Computed values

Formula, Method, Remark, Energy of reaction with all species adsorbed separately [eV]
Langmuir–Hinshelwood step cyclo[CCHCH₂CHCHCHCHCH](a) + O(a) → cyclo[CCCH₂CHCHCHCHCH](a) + OH(a) over Cu(111), rev-vdW-DF2, not checked against measurements, -0.29